{"compound": "one Cu atom on free-standing monolayer 1H-MoSe2 with a vacancy of one Mo and three of its Se neighbours (cut from the upper face)", "system": "where it lands from above", "method": "r2SCAN+rVV10", "Bader charge of Cu [e]": 0.25, "Hirshfeld moment of Cu [μB]": 0.04, "net spin moment [μB]": 1, "shortest Cu-Se distance [Å]": 2.28, "shortest Cu-Mo distance [Å]": 2.77}
{"compound": "Cu on free-standing pristine graphene under +4% biaxial strain (tensile)", "system": "where it lands", "method": "r2SCAN+rVV10", "Bader charge of Cu [e]": 0.17, "Hirshfeld moment of Cu [μB]": 0.72, "net spin moment [μB]": 1, "shortest Cu-C distance [Å]": 2.11}
{"compound": "bare Cu(111)", "system": "surface Cu atom (bonded to 9 Cu, and to P of the adsorbate; 0.1 Å below the adsorbate-free surface's top heavy atom; one of 2 alike) beside reacted PCl3 (split into P (on Cu) and 3 × Cl (on Cu)), coverage 1.14 per nm²", "method": "r2SCAN on r2SCAN+rVV10 geometries", "remark": "other products may be lower", "Bader charge of Cu (ground state) [e]": 0.00, "Bader charge of Cu (with the core hole, counting its charge) [e]": 0.50, "range of the initial-state Cu 2p3/2 shifts over the like atoms (highest less lowest) [eV]": 0.09}
{"compound": "cubic ruthenium monoaluminide", "space_group": "#221", "system": "Cu diffusing by the vacancy mechanism, on Al's site, paired with a vacancy of Al", "method": "r2SCAN", "remark": "a structure wasn't relaxed in its final electronic state", "Bader charge of Cu (at the transition state) [e]": 0.05, "magnetic moment of Cu (at the transition state) [μB]": 0.02, "relaxation volume (at the transition state) [Å³]": 0.0, "shortest Cu-Ru distance (at the transition state) [Å]": 2.54, "shortest Cu-Al distance (at the transition state) [Å]": 2.94}
{"compound": "ZrB2", "space_group": "P6/mmm", "system": "Cu on Zr's site", "method": "r2SCAN", "Bader charge of Cu [e]": 0.43, "magnetic moment of Cu [μB]": 0.0, "relaxation volume [Å³]": -2.3, "shortest Cu-B distance [Å]": 2.23}
{"compound": "Cu-for-Ni substitution in amorphous Ni60Nb40", "system": "mean over sites", "method": "r2SCAN", "remark": "a learned potential made the glass", "Bader charge of Cu [e]": -0.57, "Bader volume of Cu [Å³]": 13.3, "magnetic moment of Cu [μB]": 0.0, "distance from Cu to its nearest atom [Å]": 2.34}
{"compound": "NiSi", "space_group": "Pnma", "system": "Cu migration by the vacancy mechanism, on Ni's site, paired with a vacancy of Ni, axes b < a < c", "method": "r2SCAN", "Bader charge of Cu (in the lowest state) [e]": -0.19, "magnetic moment of Cu (in the lowest state) [μB]": 0.0, "relaxation volume (in the lowest state) [Å³]": -2.0, "shortest Cu-Si distance (in the lowest state) [Å]": 2.31, "shortest Cu-Ni distance (in the lowest state) [Å]": 2.61}
{"compound": "InP", "space_group": "F-43m", "system": "interstitial Cu at the antiphase boundary on (110), after sliding sideways from the ideal structure, charge +1", "method": "r2SCAN", "Bader charge of Cu (on the lowest site in the fault) [e]": 0.24, "distance from Cu to its nearest atom (on the lowest site in the fault) [Å]": 2.399, "Bader charge of Cu (far from the fault) [e]": 0.27, "distance from Cu to its nearest atom (far from the fault) [Å]": 2.367}
{"compound": "interstitial Cu in amorphous Ru72B28", "system": "relaxed from the largest voids, mean over sites", "method": "r2SCAN", "remark": "a learned potential made the glass", "Bader charge of Cu (at rest) [e]": 0.12, "Bader volume of Cu (at rest) [Å³]": 10.2, "magnetic moment of Cu (at rest) [μB]": 0.0, "distance from Cu to its nearest atom (at rest) [Å]": 2.12}
{"compound": "cubic molybdenum", "space_group": "#229", "system": "substitutional Cu dopant", "method": "r2SCAN", "Bader charge of Cu [e]": -0.36, "magnetic moment of Cu [μB]": 0.0, "relaxation volume [Å³]": -3.3, "shortest Cu-Mo distance [Å]": 2.74}
{"compound": "interstitial Cu in amorphous AlN", "system": "charge +1, mean over cells' lowest sites", "method": "r2SCAN", "remark": "a learned potential made the glass", "Bader charge of Cu [e]": 0.34, "net spin moment [μB]": 0}
{"compound": "cubic iridium", "space_group": "#225", "system": "substitutional Cu dopant", "method": "r2SCAN", "Bader charge of Cu [e]": 0.39, "magnetic moment of Cu [μB]": 0.0, "relaxation volume [Å³]": -1.9, "shortest Cu-Ir distance [Å]": 2.71}
{"compound": "W2N", "space_group": "I41/amd", "system": "Cu migration by the interstitial mechanism", "method": "r2SCAN", "Bader charge of Cu (in the lowest state) [e]": -0.78, "magnetic moment of Cu (in the lowest state) [μB]": 0.0, "relaxation volume (in the lowest state) [Å³]": 19.9, "shortest Cu-W distance (in the lowest state) [Å]": 2.30, "shortest Cu-N distance (in the lowest state) [Å]": 2.89}
{"compound": "an extra Cu atom in amorphous Ti38B25N37", "system": "relaxed from the largest voids, mean over sites", "method": "r2SCAN", "remark": "a learned potential made the glass", "Bader charge of Cu (at the easiest hop's saddle) [e]": 0.09, "Bader volume of Cu (at the easiest hop's saddle) [Å³]": 13.0, "magnetic moment of Cu (at the easiest hop's saddle) [μB]": 0.0, "distance from Cu to its nearest atom (at the easiest hop's saddle) [Å]": 1.90}
{"compound": "an extra Cu atom in amorphous GeO2", "system": "charge +2, mean over cells' lowest sites", "method": "r2SCAN", "remark": "a learned potential made the glass", "Bader charge of Cu [e]": 1.28, "net spin moment [μB]": 1}
{"compound": "interstitial Cu in amorphous W4N", "system": "relaxed from the largest voids, mean over sites", "method": "r2SCAN", "remark": "a learned potential made the glass", "Bader charge of Cu (at rest) [e]": -0.26, "Bader volume of Cu (at rest) [Å³]": 11.6, "magnetic moment of Cu (at rest) [μB]": 0.0, "distance from Cu to its nearest atom (at rest) [Å]": 2.16}
{"compound": "cubic red copper oxide", "space_group": "#224", "system": "Cl-vacancy pair (Cl_O–V_O), charge -1", "method": "r2SCAN", "Bader charge of Cu (one atom 1.1 Å from the defect's centre) [e]": 0.18, "Bader charge of Cu (one atom 2.9 Å from the defect's centre) [e]": 0.25, "Bader charge of Cu (mean over 4 atoms 3.0 Å from the defect's centre) [e]": 0.57, "Bader charge of Cu (mean over 2 atoms 3.2 Å from the defect's centre, the lower in value of 2 sorts there) [e]": 0.22, "Bader charge of Cu (mean over 2 atoms 3.2 Å from the defect's centre, the higher in value of 2 sorts there) [e]": 0.60, "Bader charge of Cu (mean over 2 atoms 3.3 Å from the defect's centre) [e]": 0.28}
{"compound": "interstitial Cu in amorphous TiSi2O6", "system": "charge +1, mean over cells", "method": "r2SCAN", "remark": "a learned potential made the glass", "Bader charge of Cu (at the start of migration) [e]": 0.76, "net spin moment (at the start of migration) [μB]": 0, "distance from Cu to its nearest atom (at the start of migration) [Å]": 1.84, "strain energy of the glass (at the start of migration) [eV]": 0.51}
{"compound": "interstitial Cu in amorphous Na2Si2O5", "system": "charge +1, mean over cells", "method": "r2SCAN", "remark": "a learned potential made the glass; a saddle is unconfirmed", "Bader charge of Cu (at the transition state of migration) [e]": 0.66, "net spin moment (at the transition state of migration) [μB]": 0, "distance from Cu to its nearest atom (at the transition state of migration) [Å]": 1.86, "strain energy of the glass (at the transition state of migration) [eV]": 1.77}
{"compound": "trigonal niobium subnitride", "space_group": "#162", "system": "Cu diffusing by the vacancy mechanism, on Nb's site, paired with a vacancy of Nb", "method": "r2SCAN", "Bader charge of Cu (at the transition state) [e]": -0.09, "magnetic moment of Cu (at the transition state) [μB]": 0.0, "relaxation volume (at the transition state) [Å³]": -3.8, "shortest Cu-N distance (at the transition state) [Å]": 2.23, "shortest Cu-Nb distance (at the transition state) [Å]": 2.74}
{"compound": "one Cu adatom on unsupported monolayer 1H-MoS2 with both S sites of one vertical column occupied by O", "system": "where it lands", "method": "r2SCAN+rVV10", "Bader charge of Cu [e]": 0.58, "Hirshfeld moment of Cu [μB]": 0.17, "net spin moment [μB]": 1, "shortest Cu-O distance [Å]": 2.04, "shortest Cu-S distance [Å]": 2.24, "shortest Cu-Mo distance [Å]": 2.66}